DFT results

- Ag2 O8 P2 Zr1 (No. 147): DFT-r2SCAN in-plane (ab) hole effective mass 8.5 m_e, hole effective mass along the c axis 2.7 m_e
- Mn7 P4 (No. 187): DFT-r2SCAN total magnetic moment per atom 0.00 μB/atom
- BaMn2V2O8 (R-3): r2SCAN+U elastic stiffness C11 159 GPa, elastic stiffness C12 71.4 GPa, elastic stiffness C13 46.8 GPa, elastic stiffness C33 71.6 GPa, elastic stiffness C44 42.7 GPa, elastic stiffness C14 -6.8 GPa
- Y3AgGa2 (P-3m1): DFT-r2SCAN 4d-projected local density of states at the Fermi level per eV per yttrium atom 0.79, 4d-projected local density of states at the Fermi level per eV per silver atom 0.089, 4s-projected local density of states at the Fermi level per eV per gallium atom 0.029, 4p-projected local density of states at the Fermi level per eV per gallium atom 0.27
- C₁₄H₄₀Si₆ (No. 2): r2SCAN+rVV10 convex hull distance ΔE_hull 52 meV per atom, atomization energy per atom 4.04 eV atom⁻¹, density 1.14 g/cm^3
- Zr2CoSi (P21/m): DFT-r2SCAN zirconium 4d occupation number per atom 3.1, normalized first moment of the occupied Zr 4d projected density of states about EF -1.95 eV, cobalt 3d occupation number per atom 7.8, normalized first moment of the occupied Co 3d projected density of states about EF -2.02 eV, silicon 3p occupation number per atom 3.1, normalized first moment of the occupied Si 3p projected density of states about EF -2.97 eV
- Cu2 La6 Sn7 (No. 12): DFT-r2SCAN elastic stiffness C44 53.7 GPa, elastic stiffness C55 40.3 GPa, elastic stiffness C66 35.7 GPa, elastic stiffness C15 12.2 GPa, elastic stiffness C25 -7.1 GPa, elastic stiffness C35 -0.3 GPa
- Mg1 N1 Y2 Zr1 (No. 123): DFT-r2SCAN mean imaginary dielectric constant ε₂ due to interband transitions at wavelengths of 800 to 2500 nm 19